Calculated properties

formula; space group; system; functional; remark; result
hexagonal tungsten molybdenum carbide (W3MoC4); No. 187; (11-20) surface plane, 4.3 Å thick; GGA-PBEsol; -; workfunction 4.54 eV
monoclinic Sn2Si3C2Ge3; No. 5; point defect Fe_{Sn}, 1 in every 6 substituted; SCAN+rVV10; doubtful: it includes the strain energy of another functional's geometry; ΔE_sub 0.37 eV
monoclinic nickel silver tin antimonide (Ni3AgSn2Sb); No. 8; (010) surface plane, 6.2 Å thick; r²SCAN; -; workfunction 4.44 eV
tetragonal magnesium mercury telluride (MgHgTe2); No. 122; -; PET-OMAD-S (machine-learned potential); -; volume per atom 34.0 A^3/atom
cubic magnesium rhodium antimonide (MgRhSb); No. 216; (110) surface plane, 10.9 Å thick; r2SCAN+SOC; -; workfunction 4.21 eV
tetragonal Y-Ru-Ni compound Y2RuNi(110) surface; No. 123; 7.1 Å thick; DFT-LDA; -; electronic DOS in a window of about ±0.2 eV centered on the Fermi energy 0.934 states/eV per atom
trigonal Ru-Ir-Co compound Ru3Ir2Co(10-10) surface; No. 164; 9.2 Å thick; r2SCAN+rVV10; -; net spin moment 0.47 μB/atom
rhombohedral Zr4C3P(11-20) surface; No. 166; 8.4 Å thick; TASK; -; workfunction 3.04 eV